Calculated properties

compound  space group  functional  result
La6Co2Ru  C2/m, #12  r2SCAN meta-GGA  mean Bader charge (La) 0.81 e; mean Bader charge (Co) -1.56 e; mean Bader charge (Ru) -1.75 e
La2NiGa12  P4/nbm, #125  r2SCAN meta-GGA  mean Bader charge (La) 1.40 e; mean Bader charge (Ni) -0.57 e; mean Bader charge (Ga) -0.19 e
Zr6CoS2  Pnnm, #58  r2SCAN meta-GGA  mean Bader charge (Zr) 0.89 e; mean Bader charge (Co) -2.12 e; mean Bader charge (S) -1.61 e
TaNi2Pt8  C2/m, #12  r2SCAN meta-GGA  mean Bader charge (Ta) 1.89 e; mean Bader charge (Ni) 0.47 e; mean Bader charge (Pt) -0.35 e
Mg3Cu2Ga  Fd-3m, #227  r2SCAN meta-GGA  mean Bader charge (Mg) 1.41 e; mean Bader charge (Cu) -1.79 e; mean Bader charge (Ga) -0.64 e
CdFeTeO6  P42nm, #102  r²SCAN+U  mean Bader charge (Cd) 1.44 e; mean Bader charge (Fe) 2.01 e; mean Bader charge (Te) 3.44 e; mean Bader charge (O) -1.15 e
CaMnCoC2  I-4m2, #119  r2SCAN meta-GGA  mean Bader charge (Ca) 1.43 e; mean Bader charge (Mn) 0.90 e; mean Bader charge (Co) 0.36 e; mean Bader charge (C) -1.34 e
Ti2Ni2Ag  P4/mbm, #127  r2SCAN meta-GGA  mean Bader charge (Ti) 1.40 e; mean Bader charge (Ni) -1.12 e; mean Bader charge (Ag) -0.57 e